First-principles data

double perovskite Ba2YSbO6 [Fm-3m] / MACE-MPA-0 (machine-learned potential) / formation energy: -2.82 eV/atom
Pt2Ge3Se5 [R-3m] / r2SCAN meta-GGA / lattice constant a: 3.866 Å / lattice constant c: 46.12 Å / density: 8.368 g/cm³ / mean distance to the nearest neighbour: 2.682 Å / shortest distance from Pt to its first shell of neighbours: 2.620 Å / longest distance from Pt to its first shell of neighbours: 2.629 Å
Nb12WO33 [C2], -1% biaxial strain in the (100) plane / HSE06 hybrid DFT / calculated band gap: 3.57 eV
Sc5Ni [C2/m] / BLYP (remark: doubtful: it includes the strain energy of another functional's geometry) / formation energy: -0.17 eV/atom
ordered Rb2Al2.5In0.5 [Imm2], -1% (001) biaxial strain / r2SCAN meta-GGA / volume: 32.6 Å³/atom
EuMnAlIn2 [P4/mmm] / rMS-RPBEl (remark: doubtful) / formation energy: -0.11 eV/atom
C12H12S4 [P21/c], 2 GPa / TASK / hole mass (harmonic mean over directions): 0.721 m_e
Ca2Pd2Ag [C2/c] / HSE12 / volume: 22.2 Å³/atom
COTe [R3m], +2% strain along the [11-20] axis, no transverse cell relaxation / r2SCAN+D3(BJ) (remark: doubtful) / electron effective mass: 1.11 m_e
CaZn2O3 [Immm], 10 GPa / DFT (PBEsol) / calculated band gap: 1.35 eV
RuGe [C2/m] / HSE06 hybrid DFT / density of states within about 0.2 eV of the Fermi level: 0.422 states/eV per atom
NaBa2O6I [Fm-3m] / MACE-MPA-0 (machine-learned potential) / volume: 15.2 Å³/atom